First-principles data

PBEsol run on Al₅InP₂As₄ [P3m1], -1% uniaxial strain along [1-100] finished: cell volume per atom = 22.8 A^3/atom
PBEsol run on Mn₅FePt₂Ni₈ [P-1], -3% biaxial strain in the (001) plane (remark: doubtful) finished: electronic DOS in a window of about ±0.4 eV centered on the Fermi energy = 1.178 states/eV per atom, spin polarization ratio near the Fermi energy = 10.74 %, highest spin moment of any atom = 2.775 μB, E_strained − E_unstrained = -16.32 meV per atom, average in-plane normal stress (+ tensile, − compressive) = -10.06 GPa